Al2CaS4 (I422) by MS2 (remark: doubtful) -> electron effective mass 0.72 m₀
Ge7Si (Cm), +0.75% uniaxial strain along [100] by r2SCAN -> unit-cell edge length a 13.32 angstrom, length of lattice vector b 3.990 angstrom, unit-cell edge length c 6.893 angstrom, theoretical density 4.941 g/cm³, avg. NN distance r_NN 2.432 angstrom, minimum first-shell coordination distance d_min of Si 2.411 angstrom
AlCuPd2 (Fm-3m) by TPSS -> calculated bandgap 0.00 eV
cubic BaZrO3 (Pm-3m), -2% biaxial strain in the (110) plane by LDA -> average high-frequency dielectric constant 4.928, zero-frequency electronic refractive index (directional average) 2.220; vs measured: unstrained BaZrO3 (Pm-3m): electronic permittivity 4
Mg3Pb3Se2Te4 (Cm) by HSE12s -> calculated lowest direct band-gap energy E_dir 1.933 eV
C6H8N10O10 (P-1), P = 1.5 GPa by HISS -> calculated lowest direct band-gap energy E_dir 3.824 eV
ordered NiSi1.5Ge0.5 (Pn-3m) by PBEsol+DMFT -> highest long-lived on-site d-electron moment in the paramagnetic (PM) phase 0.036 μ_B, largest instantaneous d-electron local moment 0.973 μ_B, quasiparticle mass renormalization 1.067
PtV3 (Pm-3m) by rMS-RPBEl -> near-Fermi-level density of states (DOS, window half-width ≈ 0.2 eV) 1.532 states/eV per atom, ⟨v_F⟩ 2.775 10⁵ m/s